Simulation summary

According to DFT-HSE06, Al₂Cu₃O₆Sc in C2/m, #12 (remark: doubtful: it includes the strain energy of another functional's geometry) has an alloy formation enthalpy from the R3̄m parent compounds CuAlO₂ and CuScO₂ of 35.45 meV/atom.